Simulation summary

According to r2SCAN, an In substitutional on Mg (In_Mg) (10-fold site) in Mg₄PtSn in R3̄m (6.25% In) (remark: doubtful: the k-mesh, or the interpolation on it, may be too coarse) has a density of states within about 0.4 eV of the Fermi level of 0.347 states/eV per atom.